- amorphous In-Ga mixed oxide with a molar In-to-Ga ratio of 3:1, Ga atom (neighbours O at 1.85, 1.85 and 1.89 Å; H at 1.65 Å; nearest metal In at 3.33 Å; 1.65 Å from the defect) at an O vacancy holding one H (charge -1; as H on metal; the missing O was bonded to 2 In and 1 Ga; nearest metals In at 2.0 Å, In at 2.0 Å, In at 3.4 Å, In at 3.4 Å and In at 3.5 Å): LAK on r2SCAN geometries (remark: such values missed their lab check; a learned potential made the glass; metals trap two of the electrons, and in HSE06 such forms are almost never as stable as charge +1) ⁷¹Ga QCC (C_Q) 22.9 MHz, quadrupolar asymmetry 0.58
- gas-phase reaction CrO2(NEt2)2 → CrO2(NEt2) + NEt2: r2SCAN-D4//PBE0-D3(BJ) (remark: not checked against measurements) BDE at 298 K 247.2 kJ/mol
- gas-phase ion-pair formation e⁻ + iPrCpH → iPrCp⁺ (rearranged) + H⁻ + e⁻, parent molecule: 1-isopropylcyclopentadiene: CCSD(T)//ωB97X-D3(BJ) (remark: not checked against measurements) thermodynamic threshold (T = 0 K) 9.86 eV
- C2H6(a) → C2H5(a) + H(a) on the Al-terminated (110) face of Al3Ti: optB88-vdW//rev-vdW-DF2 (remark: the same calculation in rev-vdW-DF2 missed its lab check) E_TS − E_IS, with the adsorbed reactant as initial state 1.65 eV, E_a,app (from the gas-phase reactant) 1.40 eV